First-principles data

| Formula | Symmetry | Method | Result |
|---|---|---|---|
| Cs2LiBiBr6 | Fm-3m | r2SCAN+rVV10 | main component V$_{zz}$ of the EFG tensor at Cs 0.00 ×10²¹ V/m²; main component V$_{zz}$ of the EFG tensor at Li 0.00 ×10²¹ V/m²; main component V$_{zz}$ of the EFG tensor at Bi 0.00 ×10²¹ V/m²; main component V$_{zz}$ of the EFG tensor at Br 22.8 ×10²¹ V/m²; quadrupole asymmetry parameter for bromine 0.00; magnitude of the Br quadrupole coupling constant 170 MHz |
| RbCoMoCl6 | C2 | r2SCAN+U+rVV10 shifted to the HSE06 gap | index of refraction for c-polarized light (589 nm) 1.79; refractive index for 589 nm light polarised parallel to the a-axis 1.83; refractive index n$_b$ at 589 nm 1.83 |